First-principles data

| Crystal | Case | Method | Zero-phonon transition energy for hole capture by the q = -1 defect [eV] | Franck–Condon shift for hole capture at charge -1 [eV] | Average phonon energy ⟨ħω⟩ for hole trapping at a defect of charge -1 [meV] | HR factor S, lower limit (h⁺ capture, charge state -1) | Classical barrier for nonradiative hole capture in charge state -1 [eV] | Vertical emission energy for radiative hole capture by the -1 state [eV] |
|---|---|---|---|---|---|---|---|---|
| zircon-type HfSiO4 | Hf-site C (C_Hf) | HSE | 4.01 | 2.57 | 96 | 26.7 | 0.20 | 1.44 |